Formula; Symmetry; Case; Theory; Remark; E_vac − E_VBM [eV]; experimental value
WSSe; R3m, #160; ultrathin sheet, number of layers: 2; WC; doubtful; 4.53; -
B1 lead selenide; -; (0 0 1) surface plane, 15.3 Å thick; PW91; -; 4.56; -
NaBaP; P6̄2m, #189; (101̄0) surface plane, 13.6 Å thick; PBE; -; 2.37; -
orthorhombic MgSiN2; Pna21; (100) surface, 13.2 Å film; PBE; -; 4.60; -
Zn₅S₄Se; R3m, #160; (112̄0) surface plane, 7.7 Å thick; optB88-vdW; -; 6.23; -
rock-salt strontium sulfide; -; (0 0 1) surface plane, 12.0 Å thick; r²SCAN; -; 4.74; -
tetragonal zirconia; -; (1 0 0) surface plane, 3.6 Å thick; PBE; -; 6.24; -
CuPt-ordered InGaP₂; R3m, #160; (112̄0) surface plane, 8.0 Å thick; rSCAN; -; 5.60; -
RbCuBr₃; Pbcn, #60; (0 1 0) surface plane, 6.1 Å thick; r²SCAN; not the ground state; 5.32; -
indium monotelluride; P6₃/mmc, #194; ultrathin sheet, number of layers: 3; r2SCAN+D3(BJ); -; 5.15; -
β-Si3N4; P63/m; (0001) surface, 7.3 Å film; PBE; -; 5.98; -
Ga2AlP2Sb; P3m1; (11-20) surface, 6.1 Å film; HSE03; -; 5.42; -
potassium sulfide; Fm3̄m, #225; (1 1 1) surface plane, 17.2 Å thick; LDA; -; 3.08; -
beta-lead(II) oxide; -; ultrathin sheet, layer number N = 1; LDA; -; 5.06; -
PbSnSTe; R3m, #160; (112̄0) surface plane, 6.5 Å thick; r2SCAN+rVV10; -; 4.45; -
InSbTe₃; -; ultrathin sheet; LDA; doubtful; 5.35; -
MoSSe; C2/m, #12; ultrathin sheet, layer number N = 1; PBE+D3(BJ); -; 5.54; -
BeCdHgSe₃; P3m1, #156; (112̄0) surface plane, 6.1 Å thick; PBEsol; -; 5.72; -
Bi₄Sb₂STe₈; C2/m, #12; ultrathin sheet, layer number N = 1; rVV10; -; 5.38; -
WMoSe₄; Cm, #8; ultrathin sheet, layer number N = 1; LDA; -; 5.50; -
Bi₂Sb₂SeTe₅; Pm, #6; ultrathin sheet, number of layers: 2; PBE+D3(BJ); doubtful; 4.72; -
sodium sulfate-V; -; (0 0 1) surface plane, 9.3 Å thick; HSE06@PBE; -; 8.34; -
GST124; R3m, #160; ultrathin sheet, layer number N = 1; rev-vdW-DF2; doubtful; 4.79; -
Hg₂SeTe; P3m1, #156; (112̄0) surface plane, 6.9 Å thick; WC; -; 5.35; -
N-melilite (Y₂Si₃N₄O₃); -; (1 0 0) surface plane, 11.5 Å thick; PBE; -; 4.55; -
4H-tin disulfide; -; ultrathin sheet, number of layers: 3; HSE06@PBE; -; 7.22; SnS2 (P-3m1): ionisation energy = 6.44 eV (single crystal, 300 K, slight surface contamination, possible band bending, XPS)
Al₂BAs₃; P3m1, #156; (112̄0) surface plane, 5.8 Å thick; HSE06; doubtful: the step to a band edge, which was taken from another method's bands, may not hold here; 5.02; -
Hf₃Se₄STe; -; ultrathin sheet; r²SCAN; -; 5.67; -
alpha-cadmium sulfate; -; (1 0 0) surface plane, 16.4 Å thick; HSE06@PBE; -; 9.00; -
H2CdO2; P-3m1; sheet, 2 layers; PBE+D3(BJ); -; 4.37; -
KSr₂AsI₂; P6̄m2, #187; (112̄0) surface plane, 9.0 Å thick; PBEsol; -; 3.22; -
galena (PbS); Fm-3m; (110) surface, 12.5 Å film; HSE06@PBE; -; 4.90; PbS (Fm-3m): ionisation energy = 5 eV (photoemission threshold)